Simulation summary

crystal  system  method  remark  result
AlAs (F-43m) with O replacing 1.56% of the As atoms (3.4×10²⁰ cm⁻³)  neutral dopants in a periodic supercell, lattice constants fixed at the undoped r2SCAN values, 3m site symmetry, without SOC  LAK on r²SCAN geometries  not checked against measurements  doping-induced energy shift of the lowest sublevel of the split minority-spin conduction band minimum 0.011 eV; spectral weight of the lowest level of the split conduction band edge (minority spin) 66 %; minority-spin CB edge shift (doped − undoped), second-lowest split level 0.119 eV; spectral weight of the second-lowest-energy component of the split conduction band minimum in the minority-spin channel 27 %
InP (F-43m) with B replacing 1.56% of the In atoms (3.1×10²⁰ cm⁻³)  periodic dopant array, charge state q = 0, cell fixed to the undoped r2SCAN+rVV10 lattice, no SOC  LAK on r²SCAN geometries  not checked against measurements  shift of the lowest split CBM level upon doping -0.119 eV; spectral weight carried by the lowest level arising from the conduction-band-edge splitting 86 %; shift with doping of the next-to-lowest level of the split conduction band minimum (CBM) 0.449 eV; spectral weight of the second-lowest level of the split conduction band edge 12 %